{"compound": "Na4SiCN4", "space_group": "C2/m", "method": "AM05", "electron band mass [m_e]": 0.58}
{"compound": "Cd2HgZn2Se5", "space_group": "R3m", "method": "r²SCAN", "electron band mass [m_e]": 0.07}